Calculated properties

Task: estimate the r²SCAN result for Al2O7Si2 [C2/m, No. 12].
Answer: density 3.436 g/cm³, mean distance to the nearest neighbour 1.665 Å, lattice constant a 5.989 Å, lattice constant b 7.973 Å, lattice constant c 4.630 Å and β of the conventional cell 103.8 °
As measured, Al2O7Si2 (metakaolinite) has a density of 2.6 g/cm³ (298 K).

Q: What does r²SCAN give for Al3N2Sb [I-4m2, No. 119]?
A: The density is 4.066 g/cm³, the mean distance to the nearest neighbour is 2.090 Å, the lattice constant a is 3.087 Å, the lattice constant c is 19.78 Å and the mean distance from the Sb site to its 4 nearest neighbours is 3.087 Å.

Q: What does r²SCAN give for O5Sc2Sr2 [C2/m, No. 12]?
A: The density is 4.319 g/cm³, the mean distance to the nearest neighbour is 2.113 Å, the lattice constant a is 11.49 Å, the lattice constant b is 4.149 Å, the lattice constant c is 6.101 Å and the β of the conventional cell is 114.1 °.

Task: estimate the r²SCAN result for CaSnSe3 [Pnma].
Answer: density 5.060 g/cm³, mean distance to the nearest neighbour 2.744 Å, lattice constant a 7.405 Å, lattice constant b 10.06 Å, lattice constant c 6.969 Å and mean distance from the Se site to its first shell of neighbours 2.771 Å

Q: What does r²SCAN give for N2NbTa [Fmmm, No. 69]?
A: The density is 9.869 g/cm³, the mean distance to the nearest neighbour is 2.091 Å, the lattice constant a is 8.299 Å, the lattice constant b is 8.508 Å, the lattice constant c is 8.632 Å and the mean distance from Nb to its 4 nearest neighbours is 2.137 Å.

Task: estimate the HSE result for PSrZn [C2/m, No. 12].
Answer: density 4.269 g/cm³, mean distance to the nearest neighbour 2.691 Å, lattice constant a 10.29 Å, lattice constant b 4.250 Å, lattice constant c 6.651 Å and β of the conventional cell 100.3 °

Task: estimate the r²SCAN result for TaNbGe2Si2 [C2/m].
Answer: density 8.556 g/cm³, mean distance to the nearest neighbour 2.712 Å, lattice constant a 8.959 Å, lattice constant b 3.329 Å, lattice constant c 6.659 Å and β of the conventional cell 111.7 °

Q: What does r²SCAN give for Ag5Zn [P-6m2, No. 187]?
A: The density is 9.951 g/cm³, the mean distance to the nearest neighbour is 2.818 Å, the lattice constant a is 2.893 Å, the lattice constant c is 13.92 Å and the mean distance from the Ag site to its 12 nearest neighbours is 2.888 Å.

Task: estimate the r²SCAN result for Mg2SnO4 [Pbam].
Answer: density 4.952 g/cm³, mean distance to the nearest neighbour 2.029 Å, lattice constant a 5.140 Å, lattice constant b 9.836 Å, lattice constant c 3.068 Å and shortest distance from Sn to another atom 2.069 Å
When Mg2SnO4 (spinel, Fd-3m) is measured, the density is 4.864 g/cm³ (X-ray density).

Task: estimate the r²SCAN result for Ga4S2Se3 [C2/m, No. 12].
Answer: density 5.266 g/cm³, mean distance to the nearest neighbour 2.509 Å, lattice constant a 12.53 Å, lattice constant b 3.691 Å, lattice constant c 9.174 Å and β of the conventional cell 120.4 °

Q: What does r²SCAN give for AlAsGa3N2Sb [Pmm2, No. 25]?
A: The density is 5.539 g/cm³, the mean distance to the nearest neighbour is 2.132 Å, the lattice constant a is 3.529 Å, the lattice constant b is 7.365 Å, the lattice constant c is 5.317 Å and the mean distance from Al to its 2 nearest neighbours is 1.981 Å.

Task: estimate the r²SCAN result for AlBGaInN4 [I-4, No. 82].
Answer: density 5.548 g/cm³, mean distance to the nearest neighbour 1.770 Å, lattice constant a 4.366 Å, lattice constant c 8.742 Å and mean distance from the N site to its first shell of neighbours 1.634 Å